First-principles data

At the HSE06 level, ordered Ga₀.₅In₀.₅SbTe₃ (space group Imm2) shows a calculated electronic band gap of 0.00 eV.
At the HSE06 level, Ta₂HfN (space group P4/nmm) shows a calculated electronic band gap of 0.00 eV.
At the optB88-vdW level, Zn₃Au₂Ni (space group P4/mmm) shows a calculated electronic band gap of 0.00 eV.
Experiment gives unstrained Li3Sb (β, Fm-3m) a band gap of 1.25 eV. At the GW (G0W0 from PBE) level, Li3Sb (space group Fm-3m) (+3% biaxial strain in the (001) plane) shows a calculated electronic band gap of 1.19 eV.
Experimentally, unstrained GaP0.2As0.8 (alloy, F-43m) has a band gap of 1.65 eV (300 K, direct, electroreflectance). According to HSE06, Ga5PAs4 (space group I-4m2) (+1.6% biaxial strain in the (001) plane, other dimensions held) has a calculated electronic band gap of 1.22 eV.
At the HSE06 level, Ru₅TaSi₄ (space group P4/mmm) (at 8 GPa) shows a calculated electronic band gap of 0.00 eV.
As measured, unstrained SnO2 (P42/mnm) has a band gap of 3.47 eV (298 K). At the r2SCAN level, rutile SnO₂ (-2% uniaxial strain along [001]) shows a calculated electronic band gap of 1.87 eV.
According to HSE06, ordered Zn₀.₂₅Cd₀.₇₅Te (space group P4̄3m) has a calculated electronic band gap of 1.66 eV.